Simulation summary

Calculations on PdPtCoMn (#25) with PET-OMat-S (machine-learned potential) yield a compression modulus of 143 GPa.

With PBE, we obtain for TaLi5Se5 (#12) an E_f of -1.00 eV atom⁻¹.

Calculations on zinc blende tantalum carbide (pressurized to 3 GPa) with PW91 yield a calculated bandgap energy of 0.00 eV.

Calculations on Fe2Mn (#69) (-4.5% equibiaxial strain in (001)) with PET-OMat-S (machine-learned potential) yield a strain energy per atom of 56.57 meV per atom and a direction-averaged in-plane stress σip (positive for tension) of -18.95 GPa.

With PBEsol, we obtain for an atomically thin sheet of PtSn2S2Se4 (ε_biax = +1.6% in plane) a nearest-neighbor distance averaged over all atoms of 2.538 Å, a vertical height h between the lowest and highest atoms of 3.158 Å, a minimum distance from Sn to its nearest neighbors of 2.573 Å and a longest Sn bond length in the first coordination shell of 2.716 Å.

Calculations on NiCoAl2 (#123) with LDA (remark: doubtful) yield a Fermi velocity averaged over the Fermi surface of 3.713 10⁵ m/s.

Calculations on Hf2Zr2NbN5 (I4/mmm) with PET-OMat-S (machine-learned potential) yield a shear modulus (VRH average) of 125.1 GPa, a Hill Young's modulus EH of 323.1 GPa, an elastic stiffness coefficient c11 of 430.7 GPa, an elastic stiffness coefficient c12 of 225.6 GPa, an elastic stiffness coefficient c13 of 134.3 GPa and an elastic stiffness coefficient c33 of 477.0 GPa.

Calculations on BaSrTi2O6 (Pm) (+0.8% biaxial strain in the (100) plane) with PBEsol yield a CBM effective mass of 0.60 m_e.

With PBEsol, we obtain for Al2GaYN4 (#8) (in the unit cell of InGaAl2N4) a lowest q = 0 optical phonon frequency ν_opt (minus sign if imaginary) of 110.0 1/cm, an average high-frequency dielectric constant of 5.818 and a directionally averaged long-wavelength refractive index of 2.412.

With PBEsol, we obtain for Zn2SeTe (#156) a cell volume per atom of 25.1 A^3/atom.

With GFN1-xTB (tight binding), we obtain for InGa3P4 (R3m) (+3% biaxial strain in the (0001) plane) a cell volume per atom of 24.2 A^3/atom.

Calculations on tetragonal silicon disulfide (#122) (+1.5% equibiaxial strain in (001)) with PBEsol yield a strain energy per atom of 0.388 meV per atom and a direction-averaged in-plane stress σip (positive for tension) of 0.332 GPa.